HSE predicts that Cl_F (next to 4 Rb) in Rb₃PdF₅ (space group P4/mbm) (1 in 20) (remark: doubtful: it includes the strain energy of another functional's geometry) has a substitution energy of 1.5 eV. HSE12s gives a (001)-oriented surface of BaMgAg (space group Pnma) (9.0 Å film) (remark: doubtful: it includes the strain energy of another functional's geometry) a surface energy of 0.5 J/m². r²SCAN gives a (100)-oriented surface of Ca₂ZnNAs (space group P2₁/m) (6.3 Å film) an electron affinity of 1.7 eV. rev-vdW-DF2 predicts that neutral Nb_Mo in TiMo₂NbC₄ (space group P-1) (32-atom cell) has a density of states within about 0.4 eV of the Fermi level of 0.327 states/eV per atom.